Simulation summary

Compound; Symmetry; Case; Functional; Binding energy of an extra oxygen atom to the host lattice [eV]; Relaxation volume Ω_rel of an interstitial oxygen atom [Å³]; Total magnetic moment of the cell with one extra O atom relative to the pristine cell [μ_B]
Ti5Ge4; Pnma; interstitial O; r2SCAN meta-GGA; 2.65; 8.1; 0.00